First-principles data

## Ti at the Σ19 (331)[1-10] symmetric tilt grain boundary in fcc Cu, one solute atom per 1.11 nm²
r2SCAN results
remark: not checked against measurements
surface segregation energy from a substitutional site in bulk Cu, solute at its most stable site on either fracture surface (negative if bound): -0.29 eV